Computed values

GGA-PBEsol run on tetragonal Hg4SnSe4Te [I-4m2, no. 119] (remark: without LO-TO splitting) finished: top optical phonon = 163 cm⁻¹
r2SCAN+rVV10 run on monoclinic ZnPb2O2I2 [C2/m, no. 12], using the Pb2CdO2I2 cell parameters (remark: without LO-TO splitting) finished: top optical phonon = 423 cm⁻¹